First-principles data

Formula & Symmetry & Functional & Density of states within about 0.4 eV of the Fermi level [states/eV per atom] \\
\hline
rhombohedral Ti$_{3}$Co$_{4}$Cu & R$\bar{3}$m, no. 166 & mBEEF & 0.745 \\